DFT results

At the GGA-PBE level, MnFePd6 (space group P4/mmm) shows a volume of 14.9 Å³ per atom.
At the PET-OMat-S (machine-learned potential) level, Ge3Sn3N8 (space group Pm) shows a volume of 14.6 Å³ per atom.